Relaxed structures from a DFT study of the reaction AsH3(g) → AsH2* + H* (dissociative adsorption; AsH2 goes to the Ge atom and H to the Sn atom) at the two atoms of one dimer (bare Ge and bare Sn) on otherwise H-covered Ge(001)-2×1

They can include metastable forms and reference structures, such as a clean host or a free molecule. Learned potentials proposed many of the starting structures, and made any amorphous part.

A slab (AsGe111H49Sn), relaxed in r2SCAN+rVV10 with the first 64 atoms held:
162
Lattice="16.001 0 0 0 16.001 0 0 0 27.5" pbc="T T F"
H 2 0.829 6
H 6 0.829 6
H 10.001 0.829 6
H 14.001 0.829 6
H 2 3.171 6
H 6 3.171 6
H 10.001 3.171 6
H 14.001 3.171 6
H 2 4.829 6
H 6 4.829 6
H 10.001 4.829 6
H 14.001 4.829 6
H 2 7.171 6
H 6 7.171 6
H 10.001 7.171 6
H 14.001 7.171 6
H 2 8.83 6
H 6 8.83 6
H 10.001 8.83 6
H 14.001 8.83 6
H 2 11.172 6
H 6 11.172 6
H 10.001 11.172 6
H 14.001 11.172 6
H 2 12.83 6
H 6 12.83 6
H 10.001 12.83 6
H 14.001 12.83 6
H 2 15.172 6
H 6 15.172 6
H 10.001 15.172 6
H 14.001 15.172 6
Ge 2 2 7
Ge 6 2 7
Ge 10.001 2 7
Ge 14.001 2 7
Ge 2 6 7
Ge 6 6 7
Ge 10.001 6 7
Ge 14.001 6 7
Ge 2 10.001 7
Ge 6 10.001 7
Ge 10.001 10.001 7
Ge 14.001 10.001 7
Ge 2 14.001 7
Ge 6 14.001 7
Ge 10.001 14.001 7
Ge 14.001 14.001 7
Ge 0 2 8.414
Ge 4 2 8.414
Ge 8.001 2 8.414
Ge 12.001 2 8.414
Ge 0 6 8.414
Ge 4 6 8.414
Ge 8.001 6 8.414
Ge 12.001 6 8.414
Ge 0 10.001 8.414
Ge 4 10.001 8.414
Ge 8.001 10.001 8.414
Ge 12.001 10.001 8.414
Ge 0 14.001 8.414
Ge 4 14.001 8.414
Ge 8.001 14.001 8.414
Ge 12.001 14.001 8.414
Ge 4.031 0 9.823
Ge 7.968 0 9.82
Ge 12.033 0 9.821
Ge 15.969 0 9.82
Ge 4.028 3.999 9.82
Ge 7.977 4.003 9.827
Ge 12.031 4 9.824
Ge 15.966 4 9.821
Ge 4.027 8 9.82
Ge 7.978 8.001 9.824
Ge 12.037 8 9.825
Ge 15.961 8.001 9.825
Ge 4.027 12.002 9.82
Ge 7.976 11.998 9.827
Ge 12.031 12 9.824
Ge 15.966 12.001 9.821
Ge 1.999 0 11.149
Ge 9.999 0 11.144
Ge 1.997 3.999 11.147
Ge 1.996 8.001 11.147
Ge 1.997 12.002 11.148
Ge 10.006 4.01 11.166
Ge 10.007 8 11.157
Ge 10.006 11.99 11.166
Ge 6 0 11.319
Ge 14.003 0 11.317
Ge 5.997 3.993 11.312
Ge 13.999 4.002 11.32
Ge 6 8.001 11.309
Ge 13.999 8 11.334
Ge 5.998 12.009 11.312
Ge 14 11.998 11.32
Ge 1.997 2 12.513
Ge 10.003 1.996 12.51
Ge 1.991 6 12.51
Ge 10.045 6.015 12.542
Ge 1.992 10.001 12.511
Ge 10.046 9.985 12.543
Ge 1.997 14.001 12.513
Ge 10.002 14.004 12.51
Ge 6 1.999 12.783
Ge 13.996 1.998 12.777
Ge 5.985 5.998 12.764
Ge 13.972 5.991 12.791
Ge 5.985 10.003 12.764
Ge 13.973 10.009 12.791
Ge 6 14.002 12.784
Ge 13.996 14.002 12.777
Ge 8.106 5.97 14.043
Ge 8.105 10.031 14.044
Ge 0.113 2 14.071
Ge 3.881 1.998 14.071
Ge 8.12 1.997 14.07
Ge 11.883 1.99 14.069
Ge 0.102 5.994 14.06
Ge 3.876 5.995 14.068
Ge 11.898 6.073 14.149
Ge 11.899 9.928 14.149
Ge 0.102 10.006 14.06
Ge 3.877 10.005 14.069
Ge 0.112 14.001 14.071
Ge 3.881 14.002 14.071
Ge 8.119 14.004 14.071
Ge 11.882 14.009 14.069
Ge 8.892 8 15.193
Ge 0.748 0 15.332
Ge 3.244 -0.001 15.334
Ge 8.757 0 15.335
Ge 11.253 -0.001 15.332
Ge 0.745 4.002 15.33
Ge 3.241 3.997 15.332
Ge 8.783 3.992 15.325
Ge 11.282 4.004 15.304
Ge 0.723 8 15.318
Ge 3.218 8 15.313
Ge 0.745 11.998 15.331
Ge 3.241 12.003 15.333
Ge 8.783 12.008 15.325
Ge 11.282 11.996 15.305
Sn 11.546 8 16.017
H 0.215 -0.001 16.775
H 3.781 0 16.776
H 8.216 0 16.776
H 11.784 0 16.776
H 0.213 4.002 16.774
H 3.783 4.005 16.774
H 8.224 4.008 16.764
H 11.772 3.964 16.765
H 0.21 7.999 16.769
H 3.74 8 16.769
H 0.213 11.997 16.775
H 3.783 11.996 16.775
H 8.226 11.99 16.764
H 11.773 12.039 16.765
H 5.904 8.014 16.985
As 7.391 7.992 17.221
H 7.474 6.83 18.17
H 7.501 9.121 18.207

A slab (AsGe111H49Sn), relaxed in r2SCAN+rVV10 with the first 64 atoms held:
162
Lattice="16.001 0 0 0 16.001 0 0 0 27.5" pbc="T T F"
H 2 0.829 6
H 6 0.829 6
H 10.001 0.829 6
H 14.001 0.829 6
H 2 3.171 6
H 6 3.171 6
H 10.001 3.171 6
H 14.001 3.171 6
H 2 4.829 6
H 6 4.829 6
H 10.001 4.829 6
H 14.001 4.829 6
H 2 7.171 6
H 6 7.171 6
H 10.001 7.171 6
H 14.001 7.171 6
H 2 8.83 6
H 6 8.83 6
H 10.001 8.83 6
H 14.001 8.83 6
H 2 11.172 6
H 6 11.172 6
H 10.001 11.172 6
H 14.001 11.172 6
H 2 12.83 6
H 6 12.83 6
H 10.001 12.83 6
H 14.001 12.83 6
H 2 15.172 6
H 6 15.172 6
H 10.001 15.172 6
H 14.001 15.172 6
Ge 2 2 7
Ge 6 2 7
Ge 10.001 2 7
Ge 14.001 2 7
Ge 2 6 7
Ge 6 6 7
Ge 10.001 6 7
Ge 14.001 6 7
Ge 2 10.001 7
Ge 6 10.001 7
Ge 10.001 10.001 7
Ge 14.001 10.001 7
Ge 2 14.001 7
Ge 6 14.001 7
Ge 10.001 14.001 7
Ge 14.001 14.001 7
Ge 0 2 8.414
Ge 4 2 8.414
Ge 8.001 2 8.414
Ge 12.001 2 8.414
Ge 0 6 8.414
Ge 4 6 8.414
Ge 8.001 6 8.414
Ge 12.001 6 8.414
Ge 0 10.001 8.414
Ge 4 10.001 8.414
Ge 8.001 10.001 8.414
Ge 12.001 10.001 8.414
Ge 0 14.001 8.414
Ge 4 14.001 8.414
Ge 8.001 14.001 8.414
Ge 12.001 14.001 8.414
Ge 4.031 0 9.823
Ge 7.967 0 9.82
Ge 12.034 0 9.821
Ge 15.97 0 9.82
Ge 4.027 3.999 9.82
Ge 7.973 4.003 9.827
Ge 12.03 4.001 9.825
Ge 15.966 4 9.822
Ge 4.028 8 9.819
Ge 7.976 8.001 9.823
Ge 12.043 8 9.822
Ge 15.964 8.001 9.825
Ge 4.027 12.002 9.819
Ge 7.974 11.998 9.827
Ge 12.031 12 9.825
Ge 15.967 12.001 9.822
Ge 1.999 0 11.149
Ge 9.999 0 11.142
Ge 1.998 3.999 11.148
Ge 1.998 8 11.147
Ge 10.011 8 11.146
Ge 1.998 12.001 11.148
Ge 10.002 4.007 11.165
Ge 10.003 11.995 11.164
Ge 6 0 11.32
Ge 14.005 0 11.317
Ge 5.996 3.993 11.313
Ge 14 4.002 11.32
Ge 6 8.001 11.308
Ge 14.003 8 11.335
Ge 5.996 12.009 11.313
Ge 14.001 11.999 11.32
Ge 1.998 2 12.512
Ge 10.002 1.996 12.511
Ge 1.996 6 12.511
Ge 10.051 6.021 12.536
Ge 1.997 10 12.511
Ge 10.054 9.98 12.534
Ge 1.998 14.001 12.512
Ge 10.002 14.006 12.511
Ge 6 1.999 12.784
Ge 13.999 1.998 12.777
Ge 5.983 5.999 12.763
Ge 13.978 5.991 12.791
Ge 5.984 10.002 12.763
Ge 13.98 10.009 12.79
Ge 6 14.002 12.784
Ge 13.999 14.003 12.777
Ge 8.101 5.971 14.044
Ge 8.104 10.03 14.04
Ge 0.114 2 14.071
Ge 3.881 1.998 14.071
Ge 8.12 1.998 14.071
Ge 11.884 1.991 14.067
Ge 0.106 5.995 14.059
Ge 3.877 5.997 14.074
Ge 11.902 6.069 14.146
Ge 11.904 9.933 14.146
Ge 0.107 10.006 14.059
Ge 3.878 10.003 14.076
Ge 0.115 14.001 14.07
Ge 3.881 14.002 14.071
Ge 8.12 14.003 14.071
Ge 11.884 14.011 14.067
Ge 8.947 8 15.11
Ge 0.75 0 15.332
Ge 3.245 0 15.333
Ge 8.757 0 15.336
Ge 11.253 0 15.331
Ge 0.747 4.003 15.33
Ge 3.243 3.997 15.334
Ge 8.786 3.995 15.323
Ge 11.283 4.004 15.304
Ge 0.725 8 15.318
Ge 3.217 7.999 15.324
Ge 0.747 11.998 15.33
Ge 3.243 12.004 15.334
Ge 8.787 12.005 15.322
Ge 11.284 11.998 15.303
Sn 11.567 8.001 16.017
H 6.252 9.05 16.455
H 6.288 6.877 16.592
H 0.216 -0.001 16.775
H 3.782 0.001 16.775
H 8.218 0 16.778
H 11.787 0.001 16.774
H 0.215 4.003 16.774
H 3.783 4.003 16.776
H 8.222 4.025 16.757
H 11.775 3.968 16.763
H 0.203 7.999 16.765
H 3.724 7.999 16.783
H 0.215 11.996 16.774
H 3.783 11.999 16.776
H 8.222 11.971 16.755
H 11.776 12.035 16.762
H 8.131 8.025 17.034
As 6.641 8.032 17.51

A slab (AsGe111H49Sn), relaxed in r2SCAN+rVV10 with the first 64 atoms held:
162
Lattice="16.001 0 0 0 16.001 0 0 0 27.5" pbc="T T F"
H 2 0.829 6
H 6 0.829 6
H 10.001 0.829 6
H 14.001 0.829 6
H 2 3.171 6
H 6 3.171 6
H 10.001 3.171 6
H 14.001 3.171 6
H 2 4.829 6
H 6 4.829 6
H 10.001 4.829 6
H 14.001 4.829 6
H 2 7.171 6
H 6 7.171 6
H 10.001 7.171 6
H 14.001 7.171 6
H 2 8.83 6
H 6 8.83 6
H 10.001 8.83 6
H 14.001 8.83 6
H 2 11.172 6
H 6 11.172 6
H 10.001 11.172 6
H 14.001 11.172 6
H 2 12.83 6
H 6 12.83 6
H 10.001 12.83 6
H 14.001 12.83 6
H 2 15.172 6
H 6 15.172 6
H 10.001 15.172 6
H 14.001 15.172 6
Ge 2 2 7
Ge 6 2 7
Ge 10.001 2 7
Ge 14.001 2 7
Ge 2 6 7
Ge 6 6 7
Ge 10.001 6 7
Ge 14.001 6 7
Ge 2 10.001 7
Ge 6 10.001 7
Ge 10.001 10.001 7
Ge 14.001 10.001 7
Ge 2 14.001 7
Ge 6 14.001 7
Ge 10.001 14.001 7
Ge 14.001 14.001 7
Ge 0 2 8.414
Ge 4 2 8.414
Ge 8.001 2 8.414
Ge 12.001 2 8.414
Ge 0 6 8.414
Ge 4 6 8.414
Ge 8.001 6 8.414
Ge 12.001 6 8.414
Ge 0 10.001 8.414
Ge 4 10.001 8.414
Ge 8.001 10.001 8.414
Ge 12.001 10.001 8.414
Ge 0 14.001 8.414
Ge 4 14.001 8.414
Ge 8.001 14.001 8.414
Ge 12.001 14.001 8.414
Ge 4.031 0 9.823
Ge 7.968 0 9.82
Ge 12.035 0 9.821
Ge 15.971 0 9.82
Ge 4.025 3.999 9.819
Ge 7.973 4.003 9.826
Ge 12.029 4.003 9.828
Ge 15.965 4 9.821
Ge 4.027 8 9.819
Ge 7.977 8 9.823
Ge 12.043 8 9.824
Ge 15.963 8.001 9.824
Ge 4.027 12.002 9.819
Ge 7.974 11.998 9.826
Ge 12.032 11.999 9.826
Ge 15.967 12.001 9.822
Ge 2 0 11.149
Ge 10 0.001 11.14
Ge 1.996 3.998 11.147
Ge 1.997 8 11.147
Ge 10.01 8.003 11.149
Ge 1.998 12.001 11.148
Ge 9.998 4.011 11.17
Ge 10.003 11.995 11.164
Ge 6 0 11.319
Ge 14.006 0 11.317
Ge 5.995 3.99 11.309
Ge 14.001 4.003 11.323
Ge 6 8.001 11.307
Ge 14.004 8 11.336
Ge 5.996 12.009 11.31
Ge 14.002 11.997 11.322
Ge 1.998 2 12.512
Ge 10.003 1.995 12.511
Ge 1.995 5.999 12.508
Ge 10.053 6.028 12.546
Ge 1.998 10 12.51
Ge 10.051 9.983 12.538
Ge 1.999 14 12.512
Ge 10.005 14.007 12.509
Ge 6 1.998 12.783
Ge 14 1.998 12.778
Ge 5.98 5.996 12.757
Ge 13.982 5.992 12.795
Ge 5.984 10.003 12.759
Ge 13.984 10.008 12.793
Ge 6 14.002 12.782
Ge 14.001 14.002 12.777
Ge 8.089 5.963 14.049
Ge 8.097 10.03 14.046
Ge 0.116 2 14.072
Ge 3.882 1.998 14.07
Ge 8.12 1.995 14.069
Ge 11.885 1.99 14.067
Ge 0.111 5.997 14.064
Ge 3.877 5.995 14.067
Ge 11.906 9.932 14.146
Ge 0.112 10.002 14.064
Ge 3.88 10.002 14.071
Ge 0.117 14 14.071
Ge 3.883 14.002 14.071
Ge 8.121 14.003 14.066
Ge 11.886 14.011 14.067
Ge 11.908 6.07 14.152
Ge 8.948 7.998 15.101
Ge 0.752 -0.001 15.332
Ge 3.247 0 15.333
Ge 11.253 0 15.331
Ge 0.751 4.002 15.331
Ge 3.246 3.998 15.331
Ge 8.786 3.99 15.324
Ge 11.284 4.003 15.305
Ge 0.744 7.999 15.323
Ge 3.24 7.997 15.323
Ge 0.752 11.997 15.331
Ge 3.248 12.002 15.332
Ge 8.788 12.008 15.319
Ge 11.286 11.998 15.302
Ge 8.758 15.999 15.335
Sn 11.55 8.003 16.014
H 3.785 0.001 16.775
H 11.787 0 16.774
H 0.218 4.002 16.774
H 3.788 4.005 16.772
H 8.223 4.017 16.758
H 11.772 3.966 16.765
H 7.722 7.514 16.779
H 0.219 7.999 16.77
H 3.773 7.991 16.77
H 6.346 9.236 16.814
H 0.221 11.997 16.775
H 3.792 11.994 16.773
H 8.223 11.989 16.752
H 11.774 12.035 16.763
H 0.219 15.999 16.775
H 8.217 15.997 16.776
H 8.266 9.375 17.84
As 7.084 8.424 17.862
